GaC₃NH₁₂ in R3m; r²SCAN+rVV10; Vzz at the N nucleus: -6.79 ×10²¹ V/m²; η of the EFG at N: 0.00; N NQCC (absolute value): 3.35 MHz; highest N NQR frequency: 2.52 MHz; Vzz at the Ga nucleus: 19.0 ×10²¹ V/m²; η of the EFG at Ga: 0.00